Calculated properties

When trigonal Ta2Nb2CN3 in #156 (+1% biaxial strain in the (0001) plane) is calculated with PBE, the strain perpendicular to the (0001) plane is -0.511 %.
We ran GW (G₀W₀@PBE) on tetragonal SrC2 and found that its calculated direct band gap is 4.400 eV.